Simulation summary

Q: What does r2SCAN give for the C interstitial in germanium (at the experimental lattice parameters, charge state 0) (remark: the ground state's spin is unsure)?
A: The Bader charge of one Ge atom 1.8 Å from the defect center is 0.49 e, the average partial charge from Bader analysis of 2 germanium atoms 1.9 Å away from the defect center is 0.43 e, the average partial charge from Bader analysis of 2 germanium atoms 3.2 Å away from the defect center is 0.02 e, the Bader charge of one Ge atom 3.4 Å from the defect center is -0.02 e, the average partial charge from Bader analysis of 3 germanium atoms 3.6 Å away from the defect center is 0.00 e and the partial charge q from Bader analysis of one Ge atom 3.7 Å away from the defect center, the lower in signed value of 2 types there is -0.04 e.